Calculated properties

[r2SCAN meta-GGA] O atom in an interstitial site of the asymmetric 77° (9 -5 -4 -3)/(-3 8 -5 -7) GB in hcp Ru, site no. 47 of 116 in order of increasing energy from a machine-learning potential, 1.09 solutes per nm²: shortest O-Ru distance = 1.93 Å, Bader charge of the O solute = -0.98 e, Voronoi volume of the O solute = 10.3 Å³